First-principles data

At the HSE06 on r²SCAN geometries level, an O atom (bonded to 3 In and 1 Ga; 2.72 Å from the defect) at interstitial H (charge -1; as a hydroxyl; nearest metals Zn at 2.3 Å, Zn at 2.4 Å, Ga at 2.5 Å, Ga at 2.6 Å and In at 2.6 Å) in amorphous In-Ga-Zn oxide (In:Ga:Zn = 3:1:1) (remark: such values missed their lab check; a learned potential made the glass; it may ionize in a larger cell; metals trap two of the electrons, and in HSE06 such forms are almost never as stable as charge +1; the sign means little, as η is near 1) shows a ¹⁷O NMR quadrupolar coupling parameter C_Q of -2.42 MHz.
According to PBE0-D3(BJ), gaseous [AgEt]2 has a minimum Ag-C distance from the central atom to a ligand of 2.100 Å, a longest Ag-C bond length, centre to ligand of 2.501 Å, a central Ag atomic charge from intrinsic atomic orbitals of 0.34 e, a Q_Bader of the central Ag of 0.20 e and a r(M···M) between the two central atoms of 2.671 Å.
According to r²SCAN ΔSCF on r²SCAN+rVV10 geometries, F-terminated Si(111) (one F per top-layer Si atom) (remark: an idealized termination) has an E_B(Si 2p3/2) (interior site ~5 Å deep, E_vac = 0, calibrated to one experimental line) of 105.99 eV.
According to HSE06 on r²SCAN geometries, a Zn atom (bonded to 4 O at 1.94 to 2.05 Å) in amorphous-phase InGaZnO4 (sample 1, generated by quenching, no defect introduced) (remark: such values missed their lab check; a learned potential made the glass) has a ⁶⁷Zn NQCC (C_Q) of -18.1 MHz.